First-principles data

Cs₂YScSe₄ (P3̄m1), +3.6% biaxial strain in the (11-20) plane, other dimensions held
functional: HSE
mean distance to the nearest neighbour: 3.059 Å
shortest distance from Sc to its first shell of neighbours: 2.806 Å
longest distance from Sc to its first shell of neighbours: 2.865 Å

BaPbSn₂O₆ (Pmm2), -3% biaxial strain in the (010) plane
functional: GGA-PBEsol
volume: 13.3 Å³/atom

WInO₄ (P3̄m1)
functional: r2SCANh
calculated smallest direct gap: 5.163 eV

Ca₃Ta₂O₃S₄ (P6₃)
functional: HSE
volume: 18.7 Å³/atom

W₆CoPtNi₄ (Amm2)
functional: LDA
density of states within about 0.4 eV of the Fermi level: 0.794 states/eV per atom

BaCaHf₂O₆ (Fm3̄m)
functional: r²SCAN
remark: doubtful
hole mass (harmonic mean over directions): 1.302 m_e

Sc₂Co₂Ge₃ (Cmcm)
functional: r2SCAN+rVV10
density of states within about 0.4 eV of the Fermi level: 0.642 states/eV per atom

NbMoTe₄ (P3̄m1), +2% biaxial strain in the (0001) plane, other dimensions held
functional: GAM
density of states within about 0.4 eV of the Fermi level: 0.472 states/eV per atom

K₂AgAuS₂ (P6̄m2), P-6m2 order with 50% unlike pairs
functional: r²SCAN
calculated band gap: 0.00 eV

Cu₂Ga₂SeTe₃ (Amm2)
functional: r²SCAN
volume: 26.1 Å³/atom

TiCoFe₄ (F4̄3m)
functional: PET-OMat-S (machine-learned potential)
longitudinal speed of sound in a polycrystal: 5.935 km/s
transverse speed of sound in a polycrystal: 3.230 km/s
elastic Debye temperature: 467.4 K

Sr₂Ni₄Si₃ (I4̄m2)
functional: OFR2
magnetic moment: 0.10 μB/atom